Computed values

According to transition-state theory on optB88-vdW//r2SCAN+rVV10, the reaction [C5H4N]* + Mo(cht)(CO)3 → [C5H4N]Mo(cht)(CO)2* + CO (Mo(cht)(CO)3 = tricarbonyl(cycloheptatriene)molybdenum) at a full inhibitor layer of pyridine (bound by pyridine → C5H4N* + ½ H2; 4.5 per nm²) on clean TiN(100) (1.78 nm² periodic slab, gas held at 10 Pa) (remark: not checked against measurements; from a constrained structure, not a true saddle; its electronic state is in doubt; the final products' energy is unknown; with estimated vibrations) has a base-10 logarithm of the per-site net rate in s⁻¹ at 150 °C, assuming no competing reactions of -63.3, a base-10 logarithm of the per-site net rate in s⁻¹ at 250 °C, assuming no competing reactions of -51.9 and a base-10 logarithm of the per-site net rate in s⁻¹ at 350 °C, assuming no competing reactions of -44.0. At the rev-vdW-DF2//r2SCAN+rVV10 level, the reaction [C6H6N]* + MoCl5 → Cl* + [C6H6N]MoCl4* at a full inhibitor layer of aniline (bound by aniline → C6H6N* + ½ H2; 3.7 per nm²) on clean (110) surface of copper (1.08 nm² of surface per supercell) (remark: not checked against measurements; a lower path may exist; an unconfirmed saddle) shows an apparent barrier (transition state vs. separated reactants) of -0.21 eV. At the transition-state theory on HSE06-D3(BJ)//r2SCAN+rVV10 level, the reaction O-[C3H9Si]* + Ru(EtCp)2 → O-Ru(EtCp)* + [C3H9Si]EtCp (Ru(EtCp)2 = bis(ethylcyclopentadienyl)ruthenium) at a full inhibitor layer of (dimethylamino)trimethylsilane (bound by SiMe3(NMe2) + H* → SiC3H9* + C2H7N; 3.1 per nm²) on hydroxylated (-111) surface of monoclinic HfO2 with terminal and bridging OH coverages of 2.3 and 2.3 nm⁻², respectively (1.31 nm² periodic slab, gas held at 10 Pa) (remark: not checked against measurements; from a constrained structure, not a true saddle; with estimated vibrations) shows a log10 of the probability of reaction per gas-surface collision at 250 °C of -58.4. At the transition-state theory on optB88-vdW//r2SCAN+rVV10 level, (1-ethyl-1,4-cyclohexadiene)(ethylbenzene)ruthenium adsorbed on a full inhibitor layer of (dimethylamino)trimethylsilane (bound by SiMe3(NMe2) → SiC5H14N* + ½ H2; 1.9 per nm²) on clean (0001) surface of ruthenium (1.57 nm² of surface per supercell) (remark: not checked against measurements; with estimated vibrations) shows an Arrhenius activation energy for molecular desorption (250 °C) of 0.83 eV, a log10 of the rate constant for non-dissociative desorption in s⁻¹ at 150 °C of 9.1, a log10 of the rate constant for non-dissociative desorption in s⁻¹ at 250 °C of 11.0 and a log10 of the rate constant for non-dissociative desorption in s⁻¹ at 350 °C of 12.3. At the transition-state theory on rev-vdW-DF2//r2SCAN+rVV10 level, the reaction Hf(NMe2)4 → Hf(NMe2)3* + NMe2* (Hf(NMe2)4 = tetrakis(dimethylamido)hafnium) at a full inhibitor layer of imidazole (bound by imidazole → C3H3N2* + ½ H2; 6.1 per nm²) on bare W(110) (1.48 nm² cell, gas at 10 Pa) (remark: not checked against measurements; from a constrained structure, not a true saddle; the final products' energy is unknown; with estimated vibrations) shows a base-10 logarithm of the per-site net rate in s⁻¹ at 150 °C, assuming no competing reactions of -68.7, a base-10 logarithm of the per-site net rate in s⁻¹ at 250 °C, assuming no competing reactions of -56.9 and a base-10 logarithm of the per-site net rate in s⁻¹ at 350 °C, assuming no competing reactions of -48.9. According to transition-state theory on r2SCAN+rVV10, the reaction O-[C3H9Si]* + TiCl4 → O-TiCl3* + [C3H9Si]Cl at a full inhibitor layer of (dimethylamino)trimethylsilane (bound by SiMe3(NMe2) + H* → SiC3H9* + C2H7N; 3.4 per nm²) on amorphous TiO2 with 4.1 OH/nm² (1.46 nm² periodic slab, gas held at 10 Pa) (remark: not checked against measurements; one patch of a glass that a learned potential made; with estimated vibrations) has a base-10 logarithm of the per-site net rate in s⁻¹ at 150 °C, assuming no competing reactions of -6.0, a base-10 logarithm of the per-site net rate in s⁻¹ at 250 °C, assuming no competing reactions of -5.1 and a base-10 logarithm of the per-site net rate in s⁻¹ at 350 °C, assuming no competing reactions of -4.4. At the transition-state theory on optB88-vdW//r2SCAN+rVV10 level, the reaction O-[C4H12NSi]* + Ru(EtCp)2 → O-Ru(EtCp)* + [C4H12NSi]EtCp (Ru(EtCp)2 = bis(ethylcyclopentadienyl)ruthenium) at a full inhibitor layer of bis(dimethylamino)dimethylsilane (bound by SiMe2(NMe2)2 + H* → SiC4H12N* + C2H7N; 2.0 per nm²), less one molecule per cell, on amorphous MoO3 with 4.1 × 10¹⁴ OH/cm² (model of Mo native oxide) (1.46 nm² periodic slab, gas held at 10 Pa) (remark: not checked against measurements; from a constrained structure, not a true saddle; its electronic state is in doubt; one patch of a glass that a learned potential made; the adsorbed precursor is ionized, so this holds only at about one per cell; with estimated vibrations) shows a base-10 logarithm of the unimolecular rate constant from the adsorbed state in s⁻¹ at 250 °C of -19.6. According to optB88-vdW//r2SCAN+rVV10, the reaction MoH2(C5H5)* + H2 → MoH3* + CpH on amorphous Si3N4 with 4.3 NH2 and 4.3 NH per nm², carrying the product of N-H* + MoCp2H2 → N-MoH2(C5H5)* + CpH (1.16 nm² of surface per supercell) (remark: not checked against measurements; its edge-sharing tetrahedra may be unusually reactive; one patch of a glass that a learned potential made; the slab has a lower form) has a reaction energy with the products still adsorbed, referenced to the separated reactants of 0.36 eV, an overall reaction energy, separated reactants to separated products of 2.65 eV, an annealed-surface reaction energy, separated reactants to separated products of 2.40 eV and a by-product desorption energy of 2.29 eV. At the transition-state theory on rev-vdW-DF2//r2SCAN+rVV10 level, (1,3-cyclohexadiene)(methylcyclopentadienyl)iridium adsorbed on a full inhibitor layer of (dimethylamino)trimethylsilane (bound by SiMe3(NMe2) + H* → SiC3H9* + C2H7N; 2.8 per nm²) on amorphous SiO2 with 4.1 OH per nm² (1.45 nm² cell, gas at 10 Pa) (remark: not checked against measurements; one patch of a glass that a learned potential made; the slab has a lower form; with estimated vibrations) shows a lg θeq for molecular adsorption at 250 °C, with no reactions considered of -10.1. According to r2SCAN+rVV10, tricarbonyl(trimethylenemethane)ruthenium adsorbed on a full inhibitor layer of bis(dimethylamino)dimethylsilane (bound by SiMe2(NMe2)2 → SiC4H12N* + C2H6N*; 1.3 per nm²) on clean C54-TiSi2(001) (1.57 nm² of surface per supercell) (remark: not checked against measurements; includes a rearrangement of the surface; the adsorbed molecule has taken so much charge that it has all but reacted; the slab has a lower form) has an adsorption energy of the intact molecule, negative when bound of -1.65 eV. At the transition-state theory on optB88-vdW//r2SCAN+rVV10 level, the reaction Mo(CO)2(NO)* + H2 → Mo(CO)(NO)(H2)* + CO on amorphous WO3 with 4.1 OH per nm² (a model of tungsten's native oxide), carrying the product of O-H* + Mo(MeCp)(CO)2(NO) → O-Mo(CO)2(NO)* + MeCpH (1.46 nm² cell, gas at 10 Pa) (remark: not checked against measurements; an approximate top, which may be no true saddle; one patch of a glass that a learned potential made; the precursor's own reaction is doubtful) shows a log10(k_rev/s⁻¹) at 250 °C of 12.4 and a log10 of the probability of reaction per gas-surface collision at 250 °C of -12.5. At the r2SCAN+rVV10 level, H2 adsorbed on wurtzite CoO(0001) with 5.7 bridging OH per nm² (a model of cobalt's native oxide), carrying the product of O-H* + Mo(NMe2)4 → O-Mo(NMe2)3* + HNMe2 (1.40 nm² of surface per supercell) (remark: the precursor's own reaction is doubtful; the reference surface relaxed to a lower form) shows a Δμz of the cell on adsorption, with z along the outward normal and positive meaning positive end outward of -0.01 e Å, a zero-point vibrational energy correction to E_ads of 0.07 eV and a harmonic-limit adsorption entropy at 250 °C, 1 bar of -83 J/(mol K). According to r2SCAN+rVV10, the reaction Hf(NMe2)4 → C8H23HfN4* + H* (by C-H scission, on the surface's metal atoms; Hf(NMe2)4 = tetrakis(dimethylamido)hafnium) at a full inhibitor layer of aniline (bound by aniline → C6H6N* + ½ H2; 3.9 per nm²) on distorted bare cubic TaN(100) surface (1.54 nm² of surface per supercell) (remark: not checked against measurements; a product has no bond to the surface, and might desorb; its electronic state is in doubt; the ideal slab's distortion is peculiar to this cell) has a reaction energy with the products still adsorbed, referenced to the separated reactants of -0.29 eV. According to transition-state theory on r2SCAN+rVV10, the reaction Si-H* + MoF6 → Si-MoF5* + HF on 4H-SiC(0001) with 1 ML of H (one atop each surface Si) (0.98 nm² periodic slab, gas held at 10 Pa) (remark: this method missed its lab check on sticking probabilities; an electron probably moves on adsorption; its electronic state is in doubt; on the hexagonally stacked one of this polytype's two terraces; with estimated vibrations) has a base-10 logarithm of the per-site net rate in s⁻¹ at 150 °C, assuming no competing reactions of -26.9, a base-10 logarithm of the per-site net rate in s⁻¹ at 250 °C, assuming no competing reactions of -21.7, a base-10 logarithm of the per-site net rate in s⁻¹ at 350 °C, assuming no competing reactions of -18.2 and a base-10 logarithm of the per-site net rate in s⁻¹ at 450 °C, assuming no competing reactions of -15.7. At the r2SCAN+rVV10 level, the reaction [C4H11O3Si]H* + MoCl5 → [C4H11O3Si]MoCl4* + HCl at a full inhibitor layer of butyltrihydroxysilane (bound by Si(nBu)(OH)3 → SiC4H11O3* + ½ H2; 5.2 per nm²) on bare Mo(110) (1.54 nm² cell) (remark: not checked against measurements; an unconfirmed saddle; the reference layer relaxed to a lower form) shows an apparent barrier (transition state vs. separated reactants) of -0.26 eV. At the transition-state theory on r2SCAN+rVV10 level, H2 adsorbed on AlN(0001), with NH2 on three in four of the top Al atoms and NH3 on the rest, carrying the product of N-H* + Ru(dmpd)2 → N-Ru(dmpd)* + Hdmpd (1.00 nm² periodic slab, gas held at 10 Pa) (remark: not checked against measurements; the polar slab has an unscreened field; the precursor's own reaction is doubtful; the reference surface relaxed to a lower form) shows a lg θeq for molecular adsorption at 250 °C, with no reactions considered of -6.8.